## PdH (space group Pbam)
anisotropic Eliashberg theory in r²SCAN results
anisotropic Eliashberg T_c (r2SCAN): 0.2 K
experiment: PdH (Fm-3m): superconducting temperature 8.8 K

## spinel cadmium thioaluminate
r²SCAN, quasi-harmonic to first order results
average linear CTE at 300 K (r2SCAN): 8.3 ×10⁻⁶ K⁻¹
average linear thermal expansion coefficient from 300 to 1000 K calculated with r2SCAN: 9.3 ×10⁻⁶ K⁻¹
mode-averaged Grüneisen parameter at 300 K calculated with the r²SCAN functional: 1.17
(∂P/∂T)_V at 300 K (r2SCAN): 2.17 MPa/K

## monoclinic WCa2O5 (space group P2_1)
r²SCAN+U results
density: 5.52 g cm⁻³
signed distance to the hull of all other phases (positive above): 38 meV atom⁻¹

## monoclinic PtPd3I4Br4 (space group P2_1)
DFT (r2SCAN) results
shear modulus G: 6 GPa
tensile modulus: 14 GPa

## InV3O9 (space group C2/m)
DFT (r2SCAN) results
r2SCAN high-frequency relative permittivity: 5.41

## tetragonal Au15Cu30Na6K8 (space group P4/mmm), wavelength: 633, thickness: 10
r²SCAN, from the optical spectrum results
free-carrier plasma energy: 4.00 eV

## monoclinic Sn2BiPb2PTe4 (space group Cm), (2 0 1) surface plane
DFT (r2SCAN) results
remark: may be polar
surface energy: 0.2 J/m²

## triclinic W2V2O11 (space group P-1)
DFT (r2SCAN) results
shear modulus G: 53 GPa
tensile modulus: 130 GPa

## MgNi(BO3)2 (space group R-3), (11-23) surface, no spin
r²SCAN+U results
surface energy: 1.9 J/m²

## delafossite LaCuO2 (space group R-3m), temperature: 300
Boltzmann equation in r²SCAN results
orientation-averaged phonon thermal conductivity at 300 K from r²SCAN Boltzmann transport calculations: 15.15 W m⁻¹ K⁻¹
lattice thermal conductivity along the least conductive direction at 300 K (BTE, r2SCAN): 12.47 W m⁻¹ K⁻¹
κ_L anisotropy (max/min) at 300 K from the r²SCAN phonon BTE: 1.65
average phonon linewidth-to-frequency ratio at 300 K from the Boltzmann transport equation with r2SCAN: 2.58 %
Wigner coherence term as a fraction of the total lattice thermal conductivity at 300 K (r2SCAN, Boltzmann transport): 0.98 %

## La2NiTiO6 (space group P-1)
DFT (r2SCAN) results
average volume per atom: 12 Å3/atom

## cubic TiBi12O20 (space group I23), (2 1 1) surface plane
DFT (r2SCAN) results
surface energy: 0.6 J/m²

## CuBe2BS4 (space group P-42m), temperature: 300
hybrid DFT (HSE06) results
lattice thermal cond. κ_latt ∥ c (T = 300 K, HSE06, Boltzmann eq.): 21.20 W m⁻¹ K⁻¹

## DyFeB4 (space group Cmmm)
DFT (r2SCAN) results
average volume per atom: 10 Å3/atom

## rhombohedral Re3TaHf2 (space group R-3m)
DFT (r2SCAN) results
magnetic moment per atom: 0.0 μB per atom

## monoclinic CuAgBaSiSe4 (space group Cc), temperature: 300
hybrid DFT (HSE06) results
lattice thermal cond. κ_latt ∥ c (T = 300 K, HSE06, Boltzmann eq.): 0.64 W m⁻¹ K⁻¹